{"formula": "low-cristobalite SiO2(101) (single-silanol coverage: 4.9 nm⁻²)", "case": "band of the Si-O stretch of OH bonded to Si (mixed with the motion of the slab's own bonds; bend of OH bonded to Si; 7 modes per cell) at the reacting site after the step O-H* + RuCpEt(CO)2 → O-Ru(C5H5)(CO)2* + C2H6, slab model with a cell area of 1.6 nm²", "xc": "r2SCAN+rVV10", "remark": "the product may have lower forms", "mean length of the stretching bonds [Å]": 1.629, "Cartesian force constant between the bond's two atoms (along the bond) [eV/Å²]": 26.4, "share of the named motion in the band [%]": 61}
{"formula": "unpassivated Si(100) reconstructed into asymmetric dimers with p(2×2) periodicity", "case": "band of the antisymmetric N-C stretch of CH3 bonded to N (the highest in wavenumber of 3 such; one mode per cell) at the reacting site after the step HfCp(NMe2)3 → Hf(C5H5)(NMe2)2* + NMe2*, slab model with a cell area of 1.2 nm²", "xc": "rev-vdW-DF2", "remark": "the product may have lower forms", "mean length of the stretching bonds [Å]": 1.456}
{"formula": "β-Si3N4(10-10) with 4.5 NH2 and 4.5 NH per nm²", "case": "band of the symmetric N-H stretch of weakly hydrogen-bonded NH2 bonded to Si (one mode per cell) at the reacting site after the step N-H* + HfCl4 → N-HfCl3* + HCl, 1.3 nm² cell", "xc": "rev-vdW-DF2", "remark": "the product may have lower forms", "mean length of the stretching bonds [Å]": 1.028}